DFT results

non-crystalline In-Ga oxide of metal composition In:Ga = 2:1, H atom (neighbours Ga at 1.65 Å (which has 4 O), In at 2.18 Å (5 O); nearest O at 2.38 and 2.54 Å) at an O vacancy holding one H (charge +1; as H on metal; the missing O was bonded to 1 In and 2 Ga; nearest metals In at 1.6 Å, Ga at 1.9 Å, Ga at 3.2 Å, In at 3.2 Å and Ga at 3.3 Å)
functional: HSE06 on r2SCAN geometries
remark: such values missed their lab check, which had only other elements; a learned potential made the glass; includes a lasting rearrangement of the glass
²H quadrupolar coupling constant (C_Q): 0.054 MHz
EFG asymmetry parameter η: 0.40